| Crystal | Symmetry | Theory | Result |
|---|---|---|---|
| K2VOF5 | Cm | r2SCAN shifted to the HSE06 gap | refractive index at 589 nm (at 34° from c) 1.52; refractive index at 589 nm (along b) 1.53; refractive index at 589 nm (at 34° from a) 1.70 |
| K₂PuO₃ | C2/m | r2SCAN shifted to the HSE06 gap | refractive index at 589 nm (nearly perpendicular to the ab plane) 1.79; refractive index at 589 nm (at 3° from a) 2.05; refractive index at 589 nm (along b) 2.06 |